## MgIr5Zn6 (space group Immm)
r²SCAN results
reflectance (450 nm): 51 %
reflectance (550 nm): 59 %
reflectance (633 nm): 62 %
reflectance (650 nm): 61 %